Simulation summary

Formula  Space group  System  Functional  Computed minimum direct band gap [eV]
Rb2YScS4  P-3m1  (11-20) surface, 7.8 Å film  HISS  3.788